formula & system & theory & remark & E(+1/0) − EV, with EV of amorphous HfO₂ [eV] & E(0/-1) − EV, with EV of amorphous HfO₂ [eV] \\
\hline
V_O–N complex near the a-HfO₂/a-SiO₂ interface & 0.3 Å into the amorphous HfO2 from interface 1 & HISS & one site in one model; a metastable level in HSE06; the same calculation in HSE06 missed its lab check & 2.06 & 2.22 \\